First-principles data

orthorhombic Nb2AsP(010) in #44, 10.2 Å thick | DFT (r2SCAN) | surface energy σ 2.43 J/m2
Mg2Y3In in P-3m1, (11-20) surface, 10.6 Å film | r2SCAN+SOC | surface energy σ 1.07 J/m2
orthorhombic Cu7Zn2Ga2(010) in #44, 10.8 Å thick | DFT-PBEsol | vacuum work function 4.44 eV
hexagonal CsRbY2Se4(11-20) in #187, 4.2 Å thick | DFT-PBEsol | calculated min. direct gap 2.583 eV
trigonal Mg2SiO4 in #164, point defect Mn(Mg) (site 1 of 2), 1/12 substitution | DFT-PBEsol | calculated largest Eg near the Fermi energy 2.525 eV | calculated highest occupied to lowest unoccupied eigenvalue gap 2.525 eV [expt.: undoped Mg2SiO4 (forsterite, Pnma): band gap = 8.8 eV]
orthorhombic TiW3(010) in #71, 4.4 Å thick | DFT (LDA) (remark: doubtful: it includes the strain energy of another functional's geometry) | surface energy σ 3.19 J/m2
orthorhombic Hf2Ti2Al3 in #65, point defect Zr(Hf), 1/8 substitution | hybrid DFT (HSE06) | D(E) averaged from about 0.4 eV below to about 0.4 eV above EF 0.414 states/eV per atom
KLi2NiO2 in I4/mmm | HISS | volume per atom 12.8 Å^3/atom
ScNaNbVO7 in P1 | hybrid DFT (HSE06) | calculated band gap Eg 4.82 eV
YScB4 in P6/mmm, neutral Y vacancy, 24-atom cell, from the pure elements | PET-OMat-S (machine-learned potential) | formation energy 3.89 eV
hexagonal ZrCrAlC in #187, neutral point defect V(Al) (18-fold site), 32-site supercell, all Δμ = 0 relative to the elemental phases | DFT-PBEsol | formation energy 2.41 eV
orthorhombic Si2GeSn(100) in #40, 12.1-Å-thick slab passivated with hydrogen | DFT (r2SCAN) | nucleus-to-nucleus film thickness excluding hydrogen atoms 10.98 angstrom | shortest distance between non-H atoms 2.387 angstrom
orthorhombic Ti5Co6Zn in #71 | DFT-PBEsol | formation energy per atom -0.41 eV per atom
D019 Ni3In, point defect Sb(In), 1/6 substitution | AM05 (remark: doubtful) | total magnetic moment per cell 0.802 μB
MgZn3SSe3 in Cm, (010) surface, 4.0 Å film | r2SCAN+D4 | E_vac − E_VBM 6.41 eV
triclinic Zr3Ta4C7 in #2, neutral point defect V(C) (site 2 of 4), 42-atom supercell | hybrid DFT (HSE06) | D(E) averaged from about 0.4 eV below to about 0.4 eV above EF 0.202 states/eV per atom
orthorhombic Ti5MnIr6 in #71 | BEEF-vdW | D(E) averaged from about 0.4 eV below to about 0.4 eV above EF 0.623 states/eV per atom | electron spin polarization in an energy window around EF -7.75 % | maximum spin magnetic moment on a single atom 2.287 μB
InGaNAs in R3m, (11-20) surface, 7.4 Å film | r2SCAN+D3(BJ) | calculated min. direct gap 0.572 eV
hexagonal ScZr8 in #191 | hybrid DFT (HSE06) (remark: doubtful: it includes the strain energy of another functional's geometry) | formation energy per atom -0.03 eV per atom
monoclinic H2MnP2O7 in #15, point defect As(P), 1/8 substitution | TASK | total magnetic moment per cell 20 μB | maximum spin magnetic moment on a single atom 4.685 μB
tetragonal La2AgAu3Sn4 in #115, neutral point defect Au(La), 30-atom supercell | DFT-PBEsol | D(E) averaged from about 0.4 eV below to about 0.4 eV above EF 0.378 states/eV per atom
tetragonal PtNi5Se8 in #119, neutral point defect V(Ni) (6-fold site), 28-atom supercell | DFT (LDA) | D(E) averaged from about 0.4 eV below to about 0.4 eV above EF 0.648 states/eV per atom
SnGe2Si13 in Cm, neutral Si vacancy (site 3 of 9), 32-atom cell, from the pure elements | N12 (remark: doubtful: it includes the strain energy of another functional's geometry) | formation energy 3.57 eV
monoclinic Zr3TiN4 in #12, point defect O(N) (next to 2 Ti and 4 Zr), x_O = 12.5% | hybrid DFT (HSE06) | D(E) averaged from about 0.4 eV below to about 0.4 eV above EF 0.281 states/eV per atom
monoclinic Ba2Ir2SO3 in #6 | hybrid DFT (HSE06) | calculated band gap Eg 0.00 eV
rhombohedral CsRb2BiF6 in #146, neutral point defect V(F) (site 1 of 2), 40-site supercell, all Δμ = 0 relative to the elemental phases | hybrid DFT (HSE06) (remark: doubtful: it includes the strain energy of another functional's geometry) | formation energy 5.12 eV
monoclinic Zn5SSe2Te2(010) in #8, 8.2 Å thick | DFT-PBEsol | surface energy σ 0.35 J/m2
trigonal InSbSSe2 in #156, ultrathin sheet, number of layers: 1 | revTPSS (remark: doubtful: it includes the strain energy of another functional's geometry) | formation energy per atom -0.41 eV per atom
tetragonal YTaAl(100) in #129, 6.1 Å thick | vdW-DF | vacuum work function 2.93 eV
monoclinic Be4SiC3N8 in #5 | hybrid DFT (HSE06) | electron effective mass m* 0.38 mₑ
IrAl3 in P63/mmc, (0001) surface, 15.5 Å film | hybrid DFT (HSE06) | calculated band gap Eg 0.00 eV
Hg4ZnS5 in I-4m2, (100) surface, 8.1 Å film | DFT (LDA) (remark: doubtful: it includes the strain energy of another functional's geometry) | surface energy σ 0.37 J/m2